| Compound | Case | Functional | Remark | Total electron ionization cross section at 8 eV [Å²] | Total electron ionization cross section at 10 eV [Å²] | Total electron ionization cross section at 12 eV [Å²] | Total electron ionization cross section at 15 eV [Å²] | Total electron ionization cross section at 20 eV [Å²] | Total electron ionization cross section at 30 eV [Å²] |
|---|---|---|---|---|---|---|---|---|---|
| gaseous Ti(OH) | name: hydroxotitanium | binary-encounter-Bethe (BEB) theory on G0W0 levels//ωB97X-D3(BJ) | not checked against measurements; a ground state's spin is unsure | 0.478 | 1.23 | 1.95 | 3.05 | 4.48 | 6.06 |
| gaseous Zr(NMe2)(OH) | name: (dimethylamido)(hydroxo)zirconium | binary-encounter-Bethe (BEB) theory on G0W0 levels//ωB97X-D3(BJ) | not checked against measurements; a ground state's spin is unsure; spin-contaminated | 1.24 | 2.44 | 3.59 | 5.56 | 8.96 | 13.4 |